crystal & system & theory & remark & share of the conduction band edge on Si [%] & spin splitting of the conduction band edge (minority minus majority) [eV] \\
\hline
cubic BN (F-43m) with Si at 1.56% of the N positions and a dopant density of 1.3 × 10²¹ /cm³ & non-SOC calculation, ordered array of charge-neutral dopants, undoped r2SCAN cell parameters, dopant point group 3m & HSE06 on r2SCAN geometries & not checked against measurements; another form is close in energy, and other methods may prefer it & 2.1 & 0.018 \\